r²SCAN gives a neutral Nb vacancy in D022 NbAl3 (I4/mmm) (36-atom cell) a mean density of states in a window of roughly ±0.4 eV centred on EF of 0.201 states/eV per atom.
AM05 gives a neutral B interstitial in ScCu2Zn10 (P-1) (26-atom cell) a mean density of states in a window of roughly ±0.4 eV centred on EF of 0.249 states/eV per atom.
HISS gives ScHfN₂ (P6₃/mmc) a mean density of states in a window of roughly ±0.4 eV centred on EF of 0.225 states/eV per atom.
HSE gives Ta₄Nb₂Si₂C₇P (P3m1) (far pair) a mean density of states in a window of roughly ±0.4 eV centred on EF of 0.349 states/eV per atom.
r²SCAN predicts that a neutral platinum antisite on the hafnium site (Pt_Hf) (4-fold site) in Hf₅Pt₃ (I4/mcm) (32-atom cell) has a mean density of states in a window of roughly ±0.4 eV centred on EF of 0.916 states/eV per atom.
LDA gives a neutral N vacancy (site 1 of 4) in Al3N2As (P3m1) (48-atom cell) a mean density of states in a window of roughly ±0.4 eV centred on EF of 0.153 states/eV per atom.
LDA predicts that Bi3Sb2Se2 (P-1) has a mean density of states in a window of roughly ±0.4 eV centred on EF of 0.324 states/eV per atom.
GGA-PBEsol predicts that Ca₅Ir₃O₁₂ (P-62m) has a mean density of states in a window of roughly ±0.4 eV centred on EF of 0.531 states/eV per atom.
r²SCAN gives a neutral lanthanum antisite on the rhodium site (La_Rh) in La₅Rh₂Ge (Fmmm) (32-atom cell) a mean density of states in a window of roughly ±0.4 eV centred on EF of 0.923 states/eV per atom.
rev-vdW-DF2 gives a neutral vacancy on the tantalum sublattice (V_Ta) in Ta₂PdC (R-3m) (28-atom cell) a mean density of states in a window of roughly ±0.4 eV centred on EF of 0.528 states/eV per atom.
TM gives Cu substituting for Pd in HfCoPdIn (F-43m) (1 in 8) a mean density of states in a window of roughly ±0.4 eV centred on EF of 0.509 states/eV per atom, a total spin moment per cell of 11.83 Bohr magnetons and a highest spin magnetic moment among all atomic sites of 1.428 Bohr magnetons.
GGA-PBEsol gives a sodium-for-platinum substitution (Na_Pt) in Cu3Au-type VPt₃ (1 in 24) a mean density of states in a window of roughly ±0.4 eV centred on EF of 0.972 states/eV per atom, a spin polarisation of the electronic states near the Fermi level of 70.16 %, a total spin moment per cell of 10.62 Bohr magnetons and a highest spin magnetic moment among all atomic sites of 1.501 Bohr magnetons.
AM05 gives a magnesium-for-silver substitution (Mg_Ag) in Ag₂CuSbSe₄ (I-42m) (1 in 8) a mean density of states in a window of roughly ±0.4 eV centred on EF of 0.347 states/eV per atom.
HSE12s predicts that Pt6Ni5P (Immm) has a mean density of states in a window of roughly ±0.4 eV centred on EF of 0.211 states/eV per atom, a spin polarisation of the electronic states near the Fermi level of -12.81 % and a highest spin magnetic moment among all atomic sites of 1.597 Bohr magnetons.
HSEsol predicts that CeMo2CSi2 (P4/mmm) has a mean density of states in a window of roughly ±0.4 eV centred on EF of 0.522 states/eV per atom.
r2SCAN+SOC predicts that a neutral Zn vacancy (site 3 of 3) in LaZn4 (Cmcm) (30-atom cell) has a mean density of states in a window of roughly ±0.4 eV centred on EF of 0.593 states/eV per atom.
r²SCAN predicts that a strontium-for-cesium substitution (Sr_Cs) in ordered Cs₀.₅K₀.₅PtO₂ (Pm) (1 in 4) has a mean density of states in a window of roughly ±0.4 eV centred on EF of 0.500 states/eV per atom.
WC gives MgTi₅Ni₆ (C2/m) a mean density of states in a window of roughly ±0.4 eV centred on EF of 1.048 states/eV per atom.
MS-B86bl predicts that a platinum-for-copper substitution (Pt_Cu) (site 2 of 3) in Co₃Ag₂Cu₃ (P3m1) (16.7% Pt) has a mean density of states in a window of roughly ±0.4 eV centred on EF of 0.600 states/eV per atom, a spin polarisation of the electronic states near the Fermi level of -49.49 %, a total spin moment per cell of 11.17 Bohr magnetons and a highest spin magnetic moment among all atomic sites of 1.984 Bohr magnetons.
r2SCAN-L gives CaAgZn4 (F-43m) a mean density of states in a window of roughly ±0.4 eV centred on EF of 0.392 states/eV per atom.
r2SCAN+SOC predicts that HfW₄O₁₂ (I4/mmm) has a mean density of states in a window of roughly ±0.4 eV centred on EF of 0.293 states/eV per atom.
N12 predicts that a palladium-for-platinum substitution (Pd_Pt) (4-fold site) in Ba₂Pt₃AuGa₄ (P-4m2) (1 in 12) has a mean density of states in a window of roughly ±0.4 eV centred on EF of 0.549 states/eV per atom.
GGA-PBEsol predicts that Al substituting for Pt in Ti3Rh2Pt2 (C2/m) (1 in 8) has a mean density of states in a window of roughly ±0.4 eV centred on EF of 0.881 states/eV per atom.
r2SCAN+SOC predicts that RhAl5 (I4/mcm) has a mean density of states in a window of roughly ±0.4 eV centred on EF of 0.295 states/eV per atom.